Calculated properties

According to binary-encounter-Bethe (BEB) theory on Hartree-Fock orbitals with an ωB97M-V threshold, gaseous WCl5(NiPr2) (name: pentachloro(diisopropylamido)tungsten) (remark: not checked against measurements) has a Maxwellian electron-impact ionization rate coefficient at T_e = 2 eV of 5.2e-16 m³/s, a Maxwellian electron-impact ionization rate coefficient at T_e = 3 eV of 5.1e-15 m³/s, a Maxwellian electron-impact ionization rate coefficient at T_e = 5 eV of 3.9e-14 m³/s and a Maxwellian electron-impact ionization rate coefficient at T_e = 10 eV of 2.3e-13 m³/s.
At the DD-r2SCAN level, the Pt(Mg) defect in B1 magnesium oxide (spin magnetic moments of 1 and 0 μB in charge states -1 and -2, respectively) shows a generalized coordinate change ΔQ, charge states -1/-2 of 12.78 amu^½ Å and a max. atomic displacement, -1/-2 of 0.85 Å.
According to r2SCAN with semicore states, a Ga atom (bonded to 4 O at 1.82 to 1.87 Å) (the lower in coupling of 2 such) in amorphous Ga-Zn-O with Ga:Zn = 5:1 (undefected host, quenched structure no. 8) (remark: such values missed their lab check; a learned potential made the glass) has a ⁷¹Ga quadrupolar coupling constant C_Q of -13.6 MHz.
According to HSE06 hybrid DFT, B(N)-Al(B) in h-boron nitride (at the measured lattice, charge +3, spin 1/2, about Cs symmetry, nucleus: N with 3 B at 1.52 Å and 1 Al at 1.98 Å, 4.0 Å from the atom with the most spin) has an a_iso(¹⁴N) of 10.1 MHz, an axial part b of the ¹⁴N hyperfine interaction (A∥ = a_iso + 2b) of 1.08 MHz, a ¹⁴N quadrupole coupling constant e²qQ/h of 0.52 MHz, an asymmetry of the EFG tensor of 0.26, a site spin magnetisation (Voronoi-cell integration) of 0.020 electrons and a local s-channel spin population (PAW-sphere projection) of 0.003 electrons.
At the harmonic transition-state theory on RPBE//rev-vdW-DF2 level, the reaction CH2CH(CH)O* + O* → CHCH(CH)O* + OH* on Ir(100) shows a log10 k_fwd (s⁻¹ per site, unit coverages) at 200 °C of 3.1, a log10 k_fwd (s⁻¹ per site, unit coverages) at 300 °C of 4.8, a log10 k_fwd (s⁻¹ per site, unit coverages) at 400 °C of 6.1 and a log10 of the reverse rate coefficient in s⁻¹ per surface site at 300 °C, for unit coverages of the reacting species of 3.2.
According to PBE0-D3(BJ)/SMD//B3LYP-D4, the oxidative attack of peracetic acid on the Ge–Si bond of Ge(OH)F2–SiH3 (a cluster mimicking SiGe) in aqueous medium (3 extra explicit H2O, [etchant] = 1 M, multistep oxidation pathway) (remark: this method missed its lab check; the change with temperature is unreliable; B3LYP-D4 and ωB97M-V disagree, so the saddle may be misplaced; ωB97M-V's barriers for Ge and SiGe are far above those from measured etch rates) has a decadic logarithm of the Eyring–Polanyi rate per bond in s⁻¹ at 80 °C with etchant at 1 mol dm⁻³ of 6.8.
At the r2SCAN meta-GGA level, Mn substituting for Ni at the (101) twin boundary in MnP-type NiSi (1.98 solute atoms per nm²) (remark: a lower structure may exist; the solute's site lies off the boundary plane) shows a smallest distance between an manganese atom and any silicon atom of 2.38 Å, a smallest distance between an manganese atom and any nickel atom of 2.56 Å, a Q_Bader of solute Mn of 0.63 e, an expansion normal to the boundary relative to the clean boundary of 0.12 Å and a moment on the Mn solute atom of 3.35 Bohr magnetons.
At the r2SCAN on HSE06 geometries level, Al on Zn's site next to Cu on Zn's site in wurtzite ZnO [P63mc] (charge +1, spin 1/2, about Cs symmetry, nucleus: Zn with 4 O at 1.97 to 1.99 Å, 3.18 Å from the atom with the most spin, mean of 2 alike) shows an eQV_zz/h (⁶⁷Zn) of -3.27 MHz and a site spin magnetisation (Voronoi-cell integration) of 0.002 electrons.
At the PBEsol ΔSCF on r2SCAN+rVV10 geometries level, a C atom (in CO; bonded to O, and to 4 W of the surface) of the adsorbed product of the step CCTBA → CO* + C11H10Co2O5* (CCTBA dissociates at its Co-C bond) on bare W(110) slab (adsorbate coverage of 0.88 per nm²) (remark: not checked against measurements; the product may have lower forms) shows a core-level C 1s binding-energy shift (relative to C bonded to O and Co in gaseous CCTBA, a mean over 6 such atoms, after adding the adsorbate-free surface's work function) of -3.40 eV.
At the r2SCAN meta-GGA level, Zr(Ga)-Fe(Ga) in monoclinic gallium oxide (lowest-energy configuration for each charge state) (remark: the supercell may bias an open shell's anisotropy; not checked against measurements) shows a lowest eigenvalue of the elastic dipole tensor in charge state +1, with the Fermi level at the VBM (positive for lattice expansion) of 10.3 eV, a middle eigenvalue of the elastic dipole tensor, charge state +1, E_F at the valence band maximum (positive for lattice expansion) of 11.8 eV and a largest principal value of the elastic dipole tensor in charge state +1 with the Fermi level at the VBM (positive for lattice expansion) of 12.8 eV.
At the r2SCAN with HSE06 band edges level, Bi replacing Al in ordered Ga0.125Al0.875N [Cm] (chemically ordered alloy, 4b site, 4 N neighbors, mean bond length 1.89 Å) shows a max. stable charge state q of 2 e.
According to r2SCAN on HSE06 geometries, Vac(O)-Al(Ge) in alpha-quartz germanium dioxide (charge 0, spin 1/2, about C1 symmetry, nucleus: O with 2 Ge at 1.73 to 1.77 Å, 1.77 Å from the atom with the most spin) (remark: in a test radical the isotropic part was over 25% off the all-electron value) has a ¹⁷O isotropic hyperfine coupling constant of -108 MHz and a uniaxial hyperfine constant b of the oxygen-17 nucleus (A∥ = a + 2b) of -12.8 MHz.
At the transition-state theory with Eckart tunneling on PBE0-D3(BJ)//ωB97X-D3(BJ) level, the bimolecular oxidative-addition reaction between CoH(PF3)3(g) and Si2H6(g) producing CoH(SiH3)2(PF3)3(g) (remark: the same calculation in ωB97M-V missed its lab check on rates; overstated, as the saddle lies below the reactants; may be far slower at low pressure) shows a log10 rate constant (cm3 molecule-1 s-1, 100 °C, high-P limit) of -11.6, a log10 rate constant (cm3 molecule-1 s-1, 200 °C, high-P limit) of -12.4, a log10 rate constant (cm3 molecule-1 s-1, 300 °C, high-P limit) of -12.8 and a log10 rate constant (cm3 molecule-1 s-1, 400 °C, high-P limit) of -13.2.
According to rev-vdW-DF2, an ordered monolayer of the phosphonic acid C11H23O3P (R-PO(OH)2 → RPO3H* + H*, R = undec-10-enyl, H* on a surface anion) on clean AlN(10-10) surface (4.32 molecules/nm², 2 per cell) (remark: this kind of calculation missed its lab check; such tilts were far too large; protons moved, so the layer isn't quite the equation's product; the molecules pull a cation off the surface, and may etch it) has an avg. tail tilt vs. surface normal of 39.5 degrees.
According to harmonic transition-state theory on optB88-vdW//rev-vdW-DF2, the reaction Ru(Me-amd)2(CO)2* → Ru(Me-amd)2(CO)* + CO* on Ru(10-15) precovered with 1.8 Me-amd per nm² (1.69 nm² cell, Me-amd: N,N'-dimethylacetamidinate) (remark: the same calculation in rev-vdW-DF2 missed its lab check on clean surfaces' barriers; may be too fast, as any rise to the separated fragments isn't counted) has a log₁₀ of the forward rate constant k_f (s⁻¹) at 200 °C of 6.6, a log₁₀ of the forward rate constant k_f (s⁻¹) at 300 °C of 7.7 and a log₁₀ of the forward rate constant k_f (s⁻¹) at 400 °C of 8.4.
According to rev-vdW-DF2, the reaction Rh(C2H4)2(acac)* → Rh(C2H4)2* + acac* on Rh(111) precovered with 11.4 Al per nm² (1.57 nm² cell, acac: acetylacetonate) (remark: the layer has a lower arrangement that the search missed; the surface itself rearranges; the search may have missed a lower arrangement of the layer) has a transition-state Rh–C bond length for the bond being broken of 2.69 Å, an abs(ν_imag) at the TS, rigid slab of 86 cm-1, a net charge on the adsorbate at the saddle point (Bader partitioning) of -4.94 e and a ΔZPE‡ (forward) of -0.03 eV.
According to ωB97M-V/SMD//B3LYP-D4, the reaction in which H2O2 oxidizes the Si-Si bond of the silicon model cluster Si(SiH3)2(OH)-SiH3 in water (4 extra explicit H2O, [etchant] = 1 M, multistep oxidation pathway) (remark: this method missed its lab check) has a ΔG_RC relative to isolated reactants (T = 25 °C) of 19.9 kJ mol⁻¹, a G_rel of the intermediate (adduct, 25 °C, separated reactants as reference) of 77.9 kJ mol⁻¹, a Gibbs free energy of TS2 (Si–O formation, Si–Si and O–O cleavage, H transfer) relative to the separated reactants at 25 °C of 92.0 kJ mol⁻¹ and a ΔG_PC relative to isolated reactants (T = 25 °C) of -499.7 kJ mol⁻¹.
According to HSE06 hybrid DFT, an O vacancy near the interface of Al2O3 on In-terminated InP(001) (0.1 Å into the amorphous Al2O3 from interface 1, the upper cation-terminated (001) face of InP against Al2O3, at a site bonded to 1 Al + 2 In) (remark: one site in one model; a charge may be bound only by the small cell; this method missed its lab check) has an isotropic In-115 hyperfine coupling constant of the atom with the largest spin density, charge state -1 of 5364.5 MHz.
At the transition-state theory on rev-vdW-DF2 on r2SCAN+rVV10 geometries level, one Se atom on free-standing monolayer 1H-WS2 with two S vacancies, one in each face and as close as they can be (remark: not checked against measurements; bonds of the sheet break open; assumes that the spin changes freely; rough, by a factor of ten or more; no tunnelling) shows a common logarithm of the rate per second of passage over the barrier through the sheet, from where it lands, at 25 °C of -64.0 and a common logarithm of the rate per second of passage over the barrier through the sheet, from where it lands, at 400 °C of -21.4.
At the ωB97X-D3(BJ) level, the AlH3···SiH3Cl product complex formed by gas-phase ligand exchange between AlH2Cl and SiH4 (multiplicity: singlet) shows a Si–Cl distance (bond formed in the reaction) of 2.10 Å and a Mayer bond index of the Si-Cl bond that the reaction creates of 0.95.
According to PBEsol ΔSCF on r2SCAN+rVV10 geometries, a Si atom (bonded to 2 H and N, and to 2 O of the surface) of intact adsorbed SiH3(NiPr2) on monoclinic ZrO2(-111) hydroxylated to 4.5 bridged OH groups/nm² (adsorbate coverage of 0.75 per nm²) (remark: its lab check passed, but had no case like this; a bond of the surface opens) has an E_B(Si 2p3/2) (adsorbate-free surface E_vac = 0, calibrated to one experimental line) of 105.37 eV.
According to r2SCAN+rVV10, the reaction O-H* + ZrCl4 → O-ZrCl3* + HCl (first ligand exchange) on hydroxylated In2O3(111) surface of the bixbyite phase, with 3.4 bridging OH per nm² (lateral cell size 1.78 nm²) (remark: not checked against measurements; includes a rearrangement of the surface) has an initial-state adsorption energy ΔE_ads (negative if energetically favourable) of -2.96 eV.
According to r2SCAN on r2SCAN+rVV10 geometries, intact adsorbed Ti(NMe2)4 on clean GaN(10-10) (adsorbate coverage of 1.01 per nm²) (remark: partly dissociated, with a bond stretched by over 18%) has a vacuum-level shift upon adsorption (vs. the adsorbate-free surface) of -1.46 eV.
According to harmonic transition-state theory on RPBE//rev-vdW-DF2, the surface reaction CoH(PF3)4(ads) → Co(PF3)4(ads) + H(ads) on Co/Si-terminated CoSi(100) initially covered with 6.4 Cl adatoms per nm² (lateral cell area: 1.56 nm²) (remark: may be too fast, as any rise to the separated fragments isn't counted; the reactant is unbound in this method, so this means little) has a log₁₀ of the forward rate constant k_f (s⁻¹) at 200 °C of -11.3, a log₁₀ of the forward rate constant k_f (s⁻¹) at 300 °C of -7.4 and a log₁₀ of the forward rate constant k_f (s⁻¹) at 400 °C of -4.6.